As measured, CsBr (CsCl type, Pm-3m) has a formation enthalpy of -94.3 kcal/mol (298 K). r2SCAN+rVV10 gives rock-salt CsBr a formation energy of -2.02 eV per atom.
r2SCAN+rVV10 predicts that monoclinic Bi₆Nb₅Se₁₆ (Cm) has a cell volume per atom of 23.6 A^3/atom.
HSE06 gives hexagonal Sr₃SiO (P6₃/m) a magnetization M of 0.00 μB per atom.
r2SCAN+U predicts that hexagonal Ca₅V₃O₁₃ (P6₃/m) has a formation energy of -2.96 eV per atom.
r2SCAN gives hexagonal Ta₂NbN₃ (P6̄2m) a bulk modulus K of 351 GPa.
Experiment gives SiC (6H, P63mc) a hole mass of 1 m_e. a calculation of effective masses (r2SCAN on HSE06's structure, without spin-orbit coupling) predicts that 8H-SiC (P6₃mc) has an energy separation between the CBM and the opposite-spin conduction band edge of 0.00 eV, an energy of the next band above the CBM at the same k-point, relative to the CBM of 0.35 eV, a minimum energy spacing between the highest and second-highest valence bands near the band edge of 0.00 eV, a mh* along the lightest direction of 1.18 m_0, a hole effective mass in the heaviest direction of 1.45 m_0 and an absolute VBM offset between spin channels of 0.00 eV.
r2SCAN+rVV10 predicts that orthorhombic Cu₃PSeS₃ (Pmn2₁) has a formation energy of -0.32 eV per atom.
r2SCANh gives CuGa15As15At (Cm) a calculated E_gap of 1.08 eV.
In the lab, MnO (Fm-3m) shows a cohesive energy of 915.1 kJ/mol (enthalpy of atomisation at 298 K). In the lab, MnO (manganosite, Fm-3m) shows a density of 5.365 g/cm³ (from cell volume). r2SCAN gives MnO (P63/mmc) a calculated density of 4.76 g/cm3, an energy relative to the most stable decomposition products of 31 meV atom⁻¹ and a cohesive energy per atom of 4.91 eV per atom.
r2SCAN predicts that cubic CuGa₅O₈ (F4̄3m) has a formation energy of -1.84 eV per atom.
r2SCAN+U gives monoclinic Tl₂W₃O₁₂ (C2/c) a calculated E_gap of 2.72 eV.
r2SCAN+rVV10 gives triclinic Lu₁₄ZrTe₁₈ (P1̄) a G of 35 GPa and a modulus of elasticity of 86 GPa.
r2SCAN+rVV10 predicts that orthorhombic ScZrBi₂ (Pnnm) has a calculated E_gap of 0.00 eV.
r2SCAN predicts that ScTi3N4 (Cmmm) has a bulk modulus K of 274 GPa.
r2SCAN gives hexagonal ZrIrAs (P6₃mc) an energy relative to the most stable decomposition products of 53 meV atom⁻¹.
LDA predicts that tetragonal Mn₄Pt₅ (I4/mmm) has a calculated E_gap of 0.00 eV.
r2SCAN gives tetragonal WIr₄Tl (I4/mmm) a cell volume per atom of 17.5 A^3/atom.
r2SCAN predicts that monoclinic Ta₃W₅Mo₄ (C2/m) has a magnetization M of 0.00 μB per atom.
r2SCAN predicts that tetragonal CaAg₂GeSe₄ (I4̄2m) has a magnetization M of 0.00 μB per atom.
r2SCAN predicts that monoclinic Ag₂In₈Sb₄As₃Te₃ (C2) has a cell volume per atom of 32.6 A^3/atom.
r2SCAN gives rhombohedral BaFe₈Sc₁₅S₃₂ (R3̄m) a calculated density of 3.21 g/cm3, a cohesive energy per atom of 5.13 eV per atom and an electronic DOS g(EF) of 0.347 per eV per atom.
r2SCAN gives KMg3AlGe3O10(OH)F (P1) a calculated density of 3.47 g/cm3 and a cohesive energy per atom of 5.11 eV per atom.
r2SCAN predicts that the (201) surface of NiCu2Au5 (Pbam) (no spin) has a specific surface energy of 1.12 J/m2.
r2SCAN gives monoclinic LaY₃Hf₂Ta₂N₁₀ (Pm) a bulk modulus K of 181 GPa.
DD-r2SCANH with r2SCAN's spin-orbit coupling predicts that orthorhombic Cu₃P₄S₃I₃ (Pnma) has a calculated E_gap of 2.73 eV.
r2SCAN+rVV10 gives monoclinic La₂YMgO₅Cl (P2₁/c) a weighted surface energy of the Wulff shape of 0.61 J/m2, a percentage of total facet area from the dominant form in the equilibrium morphology of 64 %, a Wulff shape flatness of 3.45, an elongation of the equilibrium crystal shape of 1.02, a Wulff shape sphericity Ψ of 0.71 and an E_form (5 nm NP) of -3.428 eV per atom.
the study of doping limits (r2SCAN+rVV10, against HSE06's band edges) predicts that monoclinic Cu₃Mg₂VO₆ (C2/m) has a p-type Fermi-level pinning energy above the valence-band maximum of 0.19 eV and an n-type pinning energy below the CBM of -0.21 eV.
r2SCAN+rVV10 gives rhombohedral Sr₂Mg₂As₂S (R3̄m) a calculated density of 3.78 g/cm3, an energy relative to the most stable decomposition products of 5 meV atom⁻¹ and a cohesive energy per atom of 3.92 eV per atom.
band alignment in G0W0 (on r2SCAN's bands) predicts that a (0001)-oriented rhombohedral KYO₂ surface (R3̄m) has an ionization energy (G0W0) of 2.99 eV and a depth of the G0W0 quasiparticle conduction band edge below the vacuum level of -3.56 eV.
r2SCANh gives CuMg31Ti7NbN32 (P1) a magnetization M of 0.00 μB per atom.
the study of a defect (r2SCAN+rVV10, along one configuration coordinate) gives an arsenic atom occupying a selenium lattice site (As(Se)) in tetragonal MgIn₂Se₄ (I4̄) an acceptor emission bandwidth at RT of 0.36 eV and a HR factor of the defect of 24.3.
r2SCAN+rVV10 predicts that a (112̄1)-oriented hexagonal Sr₅Pt₉P₇ surface (P6̄) has a specific surface energy of 1.05 J/m2.